Computed values

- HF/TFA (120 °C, 3000 Pa): B3LYP-D3(BJ) saddle energies with OrbMol vibrations in Eyring rates (remark: the pressure is the additive's, beside 1,000 Pa of HF) fractional contribution of the additive to the nitride etch rate 1, log10 nitride ER (nm/min) -0.32, log₁₀ S (selectivity for nitride) 8.54